compound; space group; case; method; remark; result
6H-FeBaO3; -; Y_Ba (site 2 of 2), substitution level 1/6; HSE06; -; "density of states N(E) averaged over approximately EF ± 0.4 eV 0.001 states/eV per atom; net μ_spin per cell 21 Bohr magnetons; max. atomic spin moment ms 4.066 Bohr magnetons"
HP-SnPdLa; -; (10-10) surface, slab thickness = 13.1 Å; HISS; -; density of states N(E) averaged over approximately EF ± 0.2 eV 0.396 states/eV per atom
Ca2MgPd2; Immm; (100) surface, 8.6 Å film; HSE06; -; E_vac − EF 3.16 eV
NiAl7Pd6Pt2La4; P-42m; two solute atoms far from each other; HISS; doubtful: it includes the strain energy of another functional's geometry; E(pair) − E(isolated defects) -0.206 eV
InPt5; -; film with its surfaces parallel to the (010) planes, thickness ≈ 12 Å; HISS; -; E_vac − EF 5.62 eV
Al6Co5Fe; Cmmm; (010) surface, slab thickness = 12.0 Å; LDA; -; density of states N(E) averaged over approximately EF ± 0.2 eV 0.733 states/eV per atom
α-HfBaP2O8; -; -; mBEEF; -; average electron effective mass 1.24 m0
VMo11; Immm; (001) surface, 6.6 Å film; HSEsol; -; density of states N(E) averaged over approximately EF ± 0.2 eV 0.696 states/eV per atom